* free-standing monolayer h-BN with a single B vacancy whose 3 rim atoms are replaced by O, in a periodic sheet of 71 atoms: HSE06-D3(BJ) on r²SCAN+rVV10 geometries computed gap between the filled and empty levels at Γ 5.75 eV
* one S atom on free-standing monolayer h-BN with a four-atom hole (one N and its three neighbours) whose 6 rim atoms each carry one H, where it lands: HSE06-D3(BJ) on r²SCAN+rVV10 geometries computed band gap at Γ for a periodic sheet of 74 atoms 4.55 eV
* one H2 molecule on free-standing monolayer 1H-MoS2 with two neighbouring S vacancies in the upper face, upper-face physisorption minimum: HSE06-D3(BJ) on r²SCAN+rVV10 geometries (remark: the molecule can also react with the sheet) computed band gap at Γ for a periodic sheet of 79 atoms 1.47 eV